{"formula": "bare Mo(110) versus bare amorphous Al2O3", "case": "initial uptake of MoCl5 after the inhibitor (dimethylamino)trimethylsilane (100 Pa; a layer with a one-molecule gap in each cell wherever it stays, which leaves bare Al2O3 with none), p_precursor = 10 Pa", "xc": "transition-state theory on rev-vdW-DF2//r2SCAN+rVV10 (no better than guessing on published processes)", "remark": "this method missed its lab check on sticking probabilities; first steps on ideal surfaces, not a film's selectivity; one patch of a glass that a learned potential made; the limits are for a further step that takes 1 s or no time; this approach missed its lab check on selectivity; uptake on Mo(110) may be too high; uptake on bare Al2O3 may be too high", "lower limit of log10 of the uptake rate on Mo(110) over that on bare Al2O3 (550 °C)": 0.0, "upper limit of log10 of the uptake rate on Mo(110) over that on bare Al2O3 (550 °C)": 1.1}